First-principles data

Task: estimate the PET-MAD-S 1.6 (machine-learned potential) result for Na2VBiO6 (sodium vanadium bismuth oxide) [R3].
Answer: bulk elastic modulus 78 GPa

Task: estimate the PET-OMat-S+D3(BJ) (machine-learned potential) result for neutral antisite Cl on the Br sublattice (Cl_{Br}) in VBrCl [Cm] (36-atom supercell, referenced to the pure elements) (remark: doubtful: it relaxed to a cell whose proportions differ from the given one's by over 8%).
Answer: E_form -0.49 eV

Q: What does r²SCAN give for the (1 0 0) surface plane of MnFe5 intermetallic [P2/m] (film thickness 4.8 Å) (remark: doubtful)?
A: The computed Eg is 0.00 eV.

Task: estimate the PBEsol result for Hf substituting for Zr in rutile-type ZrO2 [P42/mnm] (1 in 8).
Answer: substitutional energy -0.18 eV

Q: What does LDA give for NaTaO3 [R3c] (remark: doubtful)?
A: The nearest-neighbor distance averaged over all atoms is 2.021 angstrom.

Task: estimate the PBE result for the (11-20) surface plane of CSi3 [P3m1] (film thickness 6.8 Å).
Answer: ionization potential (IP) 4.70 eV

Q: What does WC give for Li3Ga2AlS3O3 [P1]?
A: The effective mass of electrons is 0.80 m_e.

Q: What does PBEsol give for Lu3ScGa2Al2O12 [R3]?
A: The harmonic mean of the directional hole effective masses is 2.857 m_e.